DFT results

Formula & Space group & Functional & Bulk modulus B (uniform strain, no internal relaxation) [GPa] \\
\hline
osmium & P63/mmc & r2SCAN & 436 \\